{"compound": "bare W(110) surface", "system": "reaction HfCp(NMe2)3 → Hf(C5H5)(NMe2)2* + NMe2* (HfCp(NMe2)3 = (cyclopentadienyl)tris(dimethylamido)hafnium) at a full inhibitor layer of 1-octanethiol (bound by OctSH → C8H17S* + ½ H2; 6.1 per nm²), less one molecule per cell,, 10 Pa gas pressure, 1.48 nm² cell", "method": "transition-state theory on r²SCAN+rVV10", "remark": "not checked against measurements; from a constrained structure, not a true saddle; the inhibitors move aside, over an unknown barrier; with estimated vibrations", "log10 of the pre-exponential factor for the reaction from the adsorbed state in s⁻¹ at 250 °C": 8.2, "common logarithm of the forward reaction rate coefficient (per second, from the adsorbed state) at 250 °C": -74.8}
{"compound": "amorphous HfO2 with 6.7 OH per nm²", "system": "reaction O-H* + ZnEt2 → O-ZnEt* + C2H6 (ZnEt2 = diethylzinc) at a full inhibitor layer of (dimethylamino)trimethylsilane (bound by SiMe3(NMe2) + H* → SiC3H9* + C2H7N; 2.5 per nm²), 1.19 nm² cell, gas at 10 Pa", "method": "transition-state theory on r²SCAN+rVV10", "remark": "not checked against measurements; one patch of a glass that a learned potential made; with estimated vibrations", "Arrhenius activation energy of the reaction from the adsorbed state at 250 °C [eV]": 0.44, "log10 of the pre-exponential factor for the reaction from the adsorbed state in s⁻¹ at 250 °C": 11.0, "common logarithm of the forward reaction rate coefficient (per second, from the adsorbed state) at 250 °C": 6.8, "common logarithm of the rate coefficient for the reverse process (per second) at 250 °C": -4.2, "log10 of the reaction probability per surface collision at 250 °C": -5.0}